The reaction PH3(g) + H* → PH2* + H2(g) (exchange with a surface group; the two bonds swap partners) at a surface Si atom on H-covered Si0.75Ge0.25(001)-2×1, strained to the lattice of Si (−1.0%) (2.36 nm² cell) was studied in transition-state theory on rev-vdW-DF2//r²SCAN+rVV10 (remark: not checked against measurements; one random arrangement of the alloy), where its base-10 logarithm of the per-site rate (s⁻¹, per free site) of barrier crossing from the gas at 1 Torr and 400 °C equals -10.6, its base-10 logarithm of the per-site rate (s⁻¹, per free site) of barrier crossing from the gas at 1 Torr and 600 °C equals -7.5, its base-10 logarithm of the per-site rate (s⁻¹, per free site) of barrier crossing from the gas at 1 Torr and 800 °C equals -5.4 and its base-10 logarithm of the per-site rate (s⁻¹, per free site) of barrier crossing from the gas at 1 Torr and 1000 °C equals -4.0.
Within harmonic transition-state theory on r²SCAN+rVV10//rev-vdW-DF2, CCHCHCHCHC(ads) → CCHCHCCHC(ads) + H(ads) on the Ru(10-11) surface (remark: the same calculation in rev-vdW-DF2 missed its lab check on barriers) is found to have a log10 of the forward rate coefficient in s⁻¹ at 200 °C of 11.4, a log10 of the forward rate coefficient in s⁻¹ at 300 °C of 11.7, a log10 of the forward rate coefficient in s⁻¹ at 400 °C of 12.0 and a log10 kb (s⁻¹ per site, unit coverages) at 300 °C of 6.2.